Q: What does r2SCAN+rVV10 give for antiferroelectric PbZrO$_{3}$(001) with a monoclinic Al$_{2}$O$_{3}$(100) overlayer?
A: The separation work is 1.90 J/m^2, the minimum interfacial distance is 1.87 angstrom and the interface dipole Δ is 1.27 eV.

Q: What does DFT (r2SCAN) give for GaN(000$\bar{1}$) with a TiSi overlayer?
A: The specific interface energy γ$_{i}$ is 0.16 J/m^2.

Task: estimate the r2SCAN+rVV10 with HSE06 band edges result for a cubic AlP(110)/tetragonal ZnGeP$_{2}$(110) heterostructure (remark: not checked against measurements).
Answer: valence band offset of AlP with respect to ZnGeP$_{2}$ -0.69 eV and conduction band offset of AlP with respect to ZnGeP$_{2}$ -0.30 eV

Task: estimate the r2SCAN+rVV10 result for Pm-3m CoAl(111) on I-42d CaGeN2(110) (remark: this method failed a lab check: work of separation).
Answer: separation work 2.70 J/m^2

Q: What does r2SCAN+rVV10 give for half-Heusler YNiSb(110) with a cubic LaPb$_{3}$(110) overlayer (remark: this method failed a lab check: work of separation)?
A: The separation work is 1.42 J/m^2.

Task: estimate the DFT (r2SCAN) result for Si(110) with a NiSi overlayer.
Answer: specific interface energy γ$_{i}$ 1.32 J/m^2

Task: estimate the r2SCAN+rVV10 result for Pnma Ca3AsN(110) on P-3m1 Pd3P2S8(0001).
Answer: separation work 1.14 J/m^2, minimum interfacial distance 2.37 angstrom and interface dipole Δ -2.61 eV

Task: estimate the r2SCAN+rVV10 with HSE06 band edges result for a Fe(110)/CaF$_{2}$(110) stack.
Answer: electron barrier height 3.84 eV